{"compound": "rhombohedral LaAlO3", "system": "N substitutional on O paired with a missing Al atom, lowest-energy structure taken separately for each charge", "method": "HSE", "remark": "rough, as the host's stress is far from linear; the supercell may bias an open shell's anisotropy; it may have changed its form; not checked against measurements", "formation energy at -2% (001) biaxial strain relative to the unstrained crystal, charge state +1, Fermi level at the valence band maximum [meV]": 207}